Crystal  Space group  Functional  Theoretical band-gap energy [eV]  experimental value
monoclinic FePS  P2₁/c  hybrid DFT (HSE06)  1.67  band gap 0.25 eV (arsenopyrite type, ceramic, thermal gap, from resistivity above 500 K, resistivity vs temperature)
SbOF  P21/c  r2SCAN+D4  3.61  -